Calculated properties

PBE run on Al3As2Sb (space group Imm2), shear strain of +1.12% between the [100] and [001] directions finished: ΔE vs. the undeformed cell = 0.438 meV per atom, tangential stress = 0.498 GPa
PET-MAD-S 1.6 (machine-learned potential) run on SnGeO4, free-standing 2D crystal, uniaxially strained by +1.6% along a shortest lattice vector, transverse dimensions unchanged finished: ΔE vs. the undeformed cell = 3.090 meV per atom, uniaxial stress (tension positive) = 2.275 N/m
PET-OMAD-S (machine-learned potential) run on VNbN2 (space group P3m1), (0001) plane strained biaxially by +1% finished: ΔE vs. the undeformed cell = 3.598 meV per atom, half-trace of the in-plane stress tensor (compression negative) = 5.886 GPa
PET-OMat-S (machine-learned potential) run on Cu2InScO4 (space group P-3m1), -0.75% biaxial strain in the (11-20) plane finished: ΔE vs. the undeformed cell = 1.392 meV per atom, half-trace of the in-plane stress tensor (compression negative) = -2.192 GPa
WC run on SnZrBa2O6 (space group P4/mmm), (100) plane strained biaxially by +3% finished: ΔE vs. the undeformed cell = 26.07 meV per atom, half-trace of the in-plane stress tensor (compression negative) = 9.036 GPa
PBEsol run on AlSc3N4 (space group I4/mmm), (001) plane strained biaxially by +0.5% finished: ΔE vs. the undeformed cell = 0.655 meV per atom, half-trace of the in-plane stress tensor (compression negative) = 2.152 GPa
PBE run on BC2N (space group P2221), (010) in-plane biaxial strain of -2.4%, no out-of-plane cell relaxation finished: ΔE vs. the undeformed cell = 22.15 meV per atom, half-trace of the in-plane stress tensor (compression negative) = -26.27 GPa
PET-OMAD-S (machine-learned potential) run on beta-Si3N4 (space group P63/m), -1.6% biaxial strain in the (0001) plane finished: ΔE vs. the undeformed cell = 8.894 meV per atom, half-trace of the in-plane stress tensor (compression negative) = -8.583 GPa
MACE-MPA-0 (machine-learned potential) run on RuBiO3 (space group R3c), (0001) plane strained biaxially by -3% (remark: doubtful: it relaxed to a cell whose proportions differ from the given one's by over 8%) finished: ΔE vs. the undeformed cell = 15.04 meV per atom, half-trace of the in-plane stress tensor (compression negative) = -5.892 GPa
LAK run on titanium orthosilicate (TiSiO4) (space group F-43m), (001) in-plane biaxial strain of +1.5%, no out-of-plane cell relaxation finished: ΔE vs. the undeformed cell = 6.255 meV per atom, half-trace of the in-plane stress tensor (compression negative) = 3.629 GPa
PBEsol run on Ba3Zr2TiO9 (space group P4/mmm), -0.5% uniaxial strain along [110] finished: ΔE vs. the undeformed cell = 0.295 meV per atom, stress along the uniaxial loading direction (positive for tension) = -1.255 GPa
PET-OMAD-S+D3(BJ) (machine-learned potential) run on BaSrZrTiO6 (space group Pmm2), -1.6% uniaxial strain along [001] finished: ΔE vs. the undeformed cell = 2.492 meV per atom, stress along the uniaxial loading direction (positive for tension) = -4.019 GPa